DFT results

HSE06 run on Ti₂IrCuGe₂ (space group I4̄2d, #122), wavelength: 193 finished: index of refraction at λ = 193 nm (HSE06) = 1.95, double refraction at 193 nm calculated from HSE06 hybrid-functional bands = 0.075
HSE06 run on LaAgO₂ (space group P2/c, #13), wavelength: 193 finished: index of refraction at λ = 193 nm (HSE06) = 2.04, double refraction at 193 nm calculated from HSE06 hybrid-functional bands = 0.371
HSE06 run on CuScO₂ (space group P2/c, #13), wavelength: 193 finished: index of refraction at λ = 193 nm (HSE06) = 2.27, double refraction at 193 nm calculated from HSE06 hybrid-functional bands = 0.491
HSE06 run on AgScO₂ (space group R3̄m, #166), wavelength: 193 finished: index of refraction at λ = 193 nm (HSE06) = 2.66, double refraction at 193 nm calculated from HSE06 hybrid-functional bands = 0.142
HSE06 run on PbBi2S4 (space group Pnma), wavelength: 193 finished: index of refraction at λ = 193 nm (HSE06) = 1.28, double refraction at 193 nm calculated from HSE06 hybrid-functional bands = 0.139
HSE06 run on Sr₂AlNbO₆ (space group Fm3̄m, #225), wavelength: 193 finished: index of refraction at λ = 193 nm (HSE06) = 2.13, double refraction at 193 nm calculated from HSE06 hybrid-functional bands = 0.000
HSE06 run on trirutile Fe₂TeO₆, wavelength: 193 finished: index of refraction at λ = 193 nm (HSE06) = 1.96, double refraction at 193 nm calculated from HSE06 hybrid-functional bands = 0.166
HSE06 run on Bi8TiF6 (space group P1), wavelength: 193 finished: index of refraction at λ = 193 nm (HSE06) = 0.91, double refraction at 193 nm calculated from HSE06 hybrid-functional bands = 0.239
HSE06 run on TaON (space group P2₁/c, #14), wavelength: 193 finished: index of refraction at λ = 193 nm (HSE06) = 2.25, double refraction at 193 nm calculated from HSE06 hybrid-functional bands = 0.305
HSE06 run on Ba₂CaZn₂As₂F₄ (space group I4/mmm, #139), wavelength: 193 finished: index of refraction at λ = 193 nm (HSE06) = 1.06, double refraction at 193 nm calculated from HSE06 hybrid-functional bands = 0.139
HSE06 run on LuSb₃O₆ (space group Pc, #7), wavelength: 193 finished: index of refraction at λ = 193 nm (HSE06) = 2.48, double refraction at 193 nm calculated from HSE06 hybrid-functional bands = 0.258
HSE06 run on YAgO₂ (space group P2/c, #13), wavelength: 193 finished: index of refraction at λ = 193 nm (HSE06) = 1.98, double refraction at 193 nm calculated from HSE06 hybrid-functional bands = 0.215
HSE06 run on Hg₅CdS₆ (space group C2, #5), wavelength: 193 finished: index of refraction at λ = 193 nm (HSE06) = 2.13, double refraction at 193 nm calculated from HSE06 hybrid-functional bands = 0.153
HSE06 run on MoO3 (space group Pbcm), wavelength: 193 finished: index of refraction at λ = 193 nm (HSE06) = 1.81, double refraction at 193 nm calculated from HSE06 hybrid-functional bands = 0.746
HSE06 run on Ti₃SnO₇ (space group P2₁/m, #11), wavelength: 193 finished: index of refraction at λ = 193 nm (HSE06) = 2.37, double refraction at 193 nm calculated from HSE06 hybrid-functional bands = 0.090
HSE06 run on Tl₃MoBrF₅ (space group Cm, #8), wavelength: 193 finished: index of refraction at λ = 193 nm (HSE06) = 2.30, double refraction at 193 nm calculated from HSE06 hybrid-functional bands = 0.365
HSE06 run on hematite (Fe₂O₃), wavelength: 193 finished: index of refraction at λ = 193 nm (HSE06) = 2.02, double refraction at 193 nm calculated from HSE06 hybrid-functional bands = 0.144
HSE06 run on Li₃SmI₆ (space group C2/m, #12), wavelength: 193 finished: index of refraction at λ = 193 nm (HSE06) = 2.54, double refraction at 193 nm calculated from HSE06 hybrid-functional bands = 0.106
HSE06 run on ZnS (space group P6₃/mmc, #194), wavelength: 193 finished: index of refraction at λ = 193 nm (HSE06) = 3.23, double refraction at 193 nm calculated from HSE06 hybrid-functional bands = 0.827
HSE06 run on HfOS (space group P4/nmm, #129), wavelength: 193 finished: index of refraction at λ = 193 nm (HSE06) = 2.83, double refraction at 193 nm calculated from HSE06 hybrid-functional bands = 0.225
HSE06 run on pyrite-type ZnS₂, wavelength: 193 finished: index of refraction at λ = 193 nm (HSE06) = 3.06, double refraction at 193 nm calculated from HSE06 hybrid-functional bands = 0.000
HSE06 run on CrTiNbO₆ (space group P4̄2₁m, #113), wavelength: 193 finished: index of refraction at λ = 193 nm (HSE06) = 2.32, double refraction at 193 nm calculated from HSE06 hybrid-functional bands = 0.070
HSE06 run on KPdF₅ (space group P2₁2₁2₁, #19), wavelength: 193 finished: index of refraction at λ = 193 nm (HSE06) = 2.28, double refraction at 193 nm calculated from HSE06 hybrid-functional bands = 0.128
HSE06 run on PbTi₃O₇ (space group P2₁/m, #11), wavelength: 193 finished: index of refraction at λ = 193 nm (HSE06) = 2.50, double refraction at 193 nm calculated from HSE06 hybrid-functional bands = 0.098